Calculated properties

| Crystal | Space group | System | Theory | Distance from the Zn atom to its nearest neighbour, N (charge +3) [Å] | Displacement of the Zn atom from the lattice site (charge +3) [Å] | Distance from the Zn atom to its nearest neighbour, N (charge +2) [Å] | Displacement of the Zn atom from the lattice site (charge +2) [Å] | Distance from the Zn atom to its nearest neighbour, N (charge -1) [Å] | Displacement of the Zn atom from the lattice site (charge -1) [Å] |
|---|---|---|---|---|---|---|---|---|---|
| Al7BN8 | Cm | Zn on Al's site, an ordered alloy, on the 4b site with 4 N neighbours at a mean 1.90 Å | HSE | 1.84 | 0.33 | 1.87 | 0.27 | 1.98 | 0.03 |